rev-vdW-DF2 predicts that the reaction MoCl₅* + B* → MoCl₄* + BCl* on the Mo(321) surface (remark: the barrier may be far too high, as the path may not begin at the reactant's lowest pose; further bonds break past the saddle) has a breaking Mo-Cl bond distance at the TS of 2.60 Å, a TS Cl···B distance (bond formation) of 2.25 Å, a magnitude of the TS imaginary frequency with the slab atoms held fixed of 46 cm-1, a q_Bader(ads) at the TS of -2.17 e and a zero-point vibrational energy correction to the forward reaction barrier of -0.01 eV.